Crystal & Symmetry & System & Theory & Density of states N(E) averaged over approximately E$_{F}$ ± 0.4 eV [states/eV per atom] \\
\hline
Pt$_{2}$Zn$_{3}$Sn$_{2}$ & #194 & Ag$_{\mathrm{Zn}}$ (9-fold site), 1 in 18 & r2SCAN+SOC & 0.269 \\
Sr$_{2}$Zn$_{7}$In & #115 & neutral V$_{\mathrm{Sr}}$, 30-atom cell & BEEF-vdW & 0.490 \\
Ca$_{2}$Pt$_{4}$AuSn$_{3}$ & #115 & neutral V$_{\mathrm{Pt}}$ (site 1 of 3), 30-atom cell & HSE06 & 0.388 \\
Nb$_{4}$AuZnC$_{2}$ & #187 & - & r2SCAN-L & 0.492 \\